Calculated properties

junction between germanium and Si₁₋ₓGeₓ (x = 0.5), (110) orientation, at the in-plane lattice constant of Ge by HSE06 + spin-orbit coupling -> conduction band step from Ge to Si₀.₅Ge₀.₅ -0.137 eV, valence band step from Si₀.₅Ge₀.₅ to Ge 0.314 eV, theoretical band gap of Ge 0.716 eV, theoretical band gap of Si₀.₅Ge₀.₅ 0.893 eV
junction between indium phosphide and In₀.₅Ga₀.₅P₀.₆₂₅Sb₀.₃₇₅, (001) orientation, at the in-plane lattice constant of InP by HSE06 + spin-orbit coupling -> conduction band step from InP to In₀.₅Ga₀.₅P₀.₆₂₅Sb₀.₃₇₅ 0.162 eV, valence band step from In₀.₅Ga₀.₅P₀.₆₂₅Sb₀.₃₇₅ to InP -0.596 eV, theoretical band gap of InP 1.38 eV, theoretical band gap of In₀.₅Ga₀.₅P₀.₆₂₅Sb₀.₃₇₅ 0.950 eV